compound & symmetry & theory & result \\
\hline
SrBiO3 & P21/c & DD-RSH-CAM with spin-orbit coupling & theoretical energy gap 1.4 eV \\
Ti8O13 & R-3 & r2SCAN+U+rVV10 & average volume per atom 12 Å³/atom \\
Sm$_3$ThAs$_4$ & Cmmm & r2SCAN+rVV10 & bulk modulus K 88 GPa \\
Ti4BN2 & P-1 & r²SCAN & net magnetization 0.0 μB per atom \\